Simulation summary

cubic Rb₂SBr₆ in Fm3̄m | r2SCAN+rVV10 | formation energy per atom: -0.9 eV/atom
RaCaMgBi2 in Cmc21 | r2SCAN+rVV10 | formation energy per atom: -1.0 eV/atom
cubic Mn₄WV in F4̄3m | r2SCAN | formation energy per atom: 0.1 eV/atom
rhombohedral VMg₂Y₃S₈ in R3̄m | r2SCAN | formation energy per atom: -1.9 eV/atom
orthorhombic Al₁₀Fe₂Mg in Cmcm | r2SCAN | formation energy per atom: -0.1 eV/atom
hexagonal Ta₄GeC₂As in P6̄m2 | r2SCAN | formation energy per atom: -0.6 eV/atom
tetragonal MnTi₂ in I4/mmm | r2SCAN | formation energy per atom: -0.1 eV/atom
orthorhombic Zn₄Au₅Ca₂ in Immm | r2SCAN | formation energy per atom: -0.4 eV/atom
Mg2BiSe in R-3m | r2SCAN | formation energy per atom: -0.8 eV/atom
monoclinic Ba₆TeSe₂S₃ in C2/m | r2SCAN+rVV10 | formation energy per atom: -2.4 eV/atom
orthorhombic RbCsC₂ in Pnma | r2SCAN | formation energy per atom: 0.2 eV/atom
trigonal MnNiSbO₆ in P3̄1c | r2SCAN+U | formation energy per atom: -1.4 eV/atom
(NH4)2In2B2P4O16(OH)2 in P-1 | r2SCAN | formation energy per atom: -1.8 eV/atom
orthorhombic RuYGe₂ in Immm | r2SCAN | formation energy per atom: -0.7 eV/atom
SrBr2·2H2O in C2/m | r2SCAN+rVV10 | formation energy per atom: -1.5 eV/atom; vs lab value: SrBr2(H2O)2 (phase not stated): formation enthalpy = -1330 kJ/mol (single crystal)
tetragonal Ru₂MgSrGe₂ in P4mm | r2SCAN | formation energy per atom: -0.4 eV/atom